First-principles data

compound; system; method; remark; result
gaseous AsFBr; name: bromofluoroarsenic; PBE0-D3(BJ)//ωB97X-D3(BJ); not checked against measurements; "vertical ionization energy 8.84 eV; adiabatic ionization energy 8.72 eV; vertical electron affinity 1.26 eV"
gaseous V(OH); name: hydroxovanadium; PBE0-D3(BJ)//ωB97X-D3(BJ); not checked against measurements; "vertical ionization energy 7.02 eV; adiabatic ionization energy 6.88 eV; vertical electron affinity 0.54 eV; adiabatic electron affinity 0.57 eV; anion vertical detachment energy 0.61 eV"
gaseous WHCl4; name: tetrachlorohydridotungsten; r2SCAN-D4//ωB97X-D3(BJ); not checked against measurements; "vertical ionization energy 8.11 eV; adiabatic ionization energy 7.94 eV; vertical electron affinity 2.25 eV; adiabatic electron affinity 2.91 eV; anion vertical detachment energy 3.30 eV"
gaseous AlH3(py); name: trihydrido(pyridine)aluminium; r2SCAN-D4//ωB97X-D3(BJ); not checked against measurements; "vertical ionization energy 9.05 eV; adiabatic ionization energy 8.11 eV; vertical electron affinity 0.49 eV; adiabatic electron affinity 0.95 eV; anion vertical detachment energy 1.13 eV"
gaseous Ca(OH)2; name: dihydroxocalcium; CCSD(T)//ωB97X-D3(BJ); not checked against measurements; "vertical ionization energy 9.99 eV; adiabatic ionization energy 9.13 eV; adiabatic electron affinity 0.32 eV; anion vertical detachment energy 0.51 eV"
gaseous CHBr2; name: dibromomethyl radical; r2SCAN-D4//ωB97X-D3(BJ); not checked against measurements; "vertical ionization energy 8.33 eV; vertical electron affinity 0.39 eV; adiabatic electron affinity 1.55 eV; anion vertical detachment energy 2.49 eV"
gaseous P(OMe)2; name: dimethoxophosphorus; ωB97M-V//ωB97X-D3(BJ); not checked against measurements; "vertical ionization energy 7.45 eV; adiabatic ionization energy 6.36 eV; vertical electron affinity 0.26 eV; adiabatic electron affinity 0.58 eV; anion vertical detachment energy 0.82 eV"
gaseous SiF2I; name: difluoroiodosilyl radical; B2GP-PLYP-D3(BJ)//ωB97X-D3(BJ); not checked against measurements; "vertical ionization energy 9.23 eV; vertical electron affinity 1.85 eV; adiabatic electron affinity 2.80 eV; anion vertical detachment energy 3.44 eV"